Calculated properties

GGA-PBEsol gives K<sub>3</sub>RbSnGeAs<sub>4</sub> [P1] a CBM effective mass of 0.16 m0.
PBEsol+D4 predicts that RbNaTeI<sub>6</sub> [P312] has a CBM effective mass of 0.85 m0.
r²SCAN predicts that La<sub>5</sub>NaS<sub>8</sub> [I-4] has a CBM effective mass of 0.74 m0.
r²SCAN gives Pb<sub>2</sub>BO<sub>3</sub>Br [P321] a CBM effective mass of 0.85 m0.
r²SCAN predicts that KSbSe<sub>2</sub> [C2/c] has a CBM effective mass of 0.44 m0.
GGA-PBEsol predicts that B<sub>4</sub>P<sub>2</sub>AsSb [Pmm2] has a CBM effective mass of 0.30 m0.
DFT-LDA predicts that Sr<sub>3</sub>Sc<sub>2</sub>Ag<sub>2</sub>O<sub>5</sub>Se<sub>2</sub> [I4/mmm] has a CBM effective mass of 0.30 m0.
GLLB-SC predicts that MgZn2AsClI2 [Pm] has a CBM effective mass of 0.26 m0.
GGA-PBEsol gives K<sub>2</sub>NaAuO [P4/mmm] a CBM effective mass of 0.33 m0.
vdW-DF3-opt2 gives Ba4N2HBr [R-3m] a CBM effective mass of 0.75 m0.
r²SCAN gives BaBSe<sub>3</sub> [P1] a CBM effective mass of 0.99 m0.
r2SCAN-L predicts that MgZnCuInS4 [I-4] has a CBM effective mass of 0.20 m0.